Calculations on Li4Mn5O10 (P-1) with r²SCAN+U yield a volume of 10 Å³ per atom.
Calculations on the 119Sn Mössbauer spectrum of Cd2SnAs4 (Pnma) with r²SCAN+rVV10 yield an isomer shift against CaSnO3 or SnO2 (Sn) of 1.89 mm/s, a quadrupole splitting (Sn) of 0.22 mm/s, a field gradient Vzz (Sn) of -2.61 ×10²¹ V/m² and a field gradient's asymmetry (Sn) of 0.18.
Calculations on Ca2MnZrO6 (P21/c) with HSE yield a theoretical band gap of 3.7 eV.
Calculations on Zr2GaSb (P2_1/m) with r²SCAN yield an electrons per atom (filled shells, Zr 4d) of 3.2, a band centre from the Fermi level (filled shells, Zr 4d) of -2.21 eV, an electrons per atom (filled shells, Ga 4s) of 1.2, a band centre from the Fermi level (filled shells, Ga 4s) of -6.92 eV, an electrons per atom (filled shells, Ga 4p) of 2.3 and a band centre from the Fermi level (filled shells, Ga 4p) of -3.12 eV.
Calculations on MnRhPd6 (C2/m) with r²SCAN yield a formation energy of -0.1 eV per atom.
With r²SCAN, we obtain for Pd6CuTe (C2/m) a states at Fermi level with spin-orbit coupling of 0.43 per eV per atom.
With r²SCAN, we obtain for Cu5Ag2 (C2/m) a plasma frequency of 8.15 eV, a rms Fermi velocity of 10.9 ×10⁵ m/s, a resistivity times mean free path of 8.27 ×10⁻¹⁶ Ω m², a lowest plasma frequency of 7.95 eV, a highest plasma frequency of 8.24 eV and a resistivity times mean free path along best axis of 7.80 ×10⁻¹⁶ Ω m².
Calculations on TlSr2YBr8 (P2/m) with r²SCAN+rVV10 yield an electrons per atom (filled shells, Tl 6s) of 2.0, a band centre from the valence band top (filled shells, Tl 6s) of -3.28 eV, an electrons per atom (filled shells, Tl 6p) of 0.8, an electrons per atom (filled shells, Y 4d) of 1.6, an electrons per atom (filled shells, Br 4p) of 5.6 and a band centre from the valence band top (filled shells, Br 4p) of -2.04 eV.